DFT results

[AM05] cubic zinc selenogallate (space group Fd3̄m, No. 227): average electron effective mass = 0.04 mₑ
[HSE06+D3(BJ)] C7H3F2N (space group P21/m), at 1 GPa: average electron effective mass = 2.12 mₑ
[LDA] Ba2Pd2TeSeO12 (space group C2): average electron effective mass = 1.56 mₑ
[HSE06+D3(BJ)] monoclinic C₈H₁₈N₂Te₄ (space group C2/m, No. 12), ε_biax = +1.5% in the (100) plane, all other strains zero: average electron effective mass = 1.23 mₑ
[r2SCAN+D3(BJ)] triclinic C₉H₅N (space group P1̄, No. 2), external pressure of 1 GPa (remark: doubtful): average electron effective mass = 2.36 mₑ
[r2SCAN+D3(BJ)] C16H10ZnN4S4 (space group C2), -1% biaxial strain in the (010) plane: average electron effective mass = 2.56 mₑ
[r2SCAN+rVV10] Zr2HfS2Se4 (space group P3m1): average electron effective mass = 0.53 mₑ
[r²SCAN] MgZnS2 (space group Pmc21), -3.6% uniaxial strain along [010]: average electron effective mass = 0.25 mₑ
[HSE06] In2Al3AsP4 (space group R3m), +1.6% biaxial strain in the (0001) plane, other dimensions held: average electron effective mass = 0.35 mₑ
[optB88-vdW] triclinic C₁₀H₈Cl₂CuI₂N₂ (space group P1̄, No. 2): average electron effective mass = 3.11 mₑ
[r²SCAN] monoclinic Pb₃ZrSn₂O₉ (space group Cm, No. 8) (remark: doubtful): average electron effective mass = 0.39 mₑ
[HSE06] orthorhombic Rb₂PbTe₂ (space group Ibam, No. 72), +1.5% biaxial strain parallel to (001) (remark: doubtful): average electron effective mass = 0.95 mₑ
[r²SCAN] cubic NaBaTiBiO₆ (space group F4̄3m, No. 216), +1% biaxial strain parallel to (001) (remark: doubtful): average electron effective mass = 0.34 mₑ
[PBEsol] rhombohedral ordered In₀.₅Ga₀.₂₅Al₀.₂₅P (space group R3m, No. 160): average electron effective mass = 0.11 mₑ
[HSE06+D3(BJ)] monoclinic C₄H₄N₈ (space group P2₁/c, No. 14), external pressure of 4 GPa: average electron effective mass = 1.30 mₑ
[r²SCAN] orthorhombic YLu₂TaO₇ (space group Cmcm, No. 63), +0.75% biaxial strain parallel to (001): average electron effective mass = 1.17 mₑ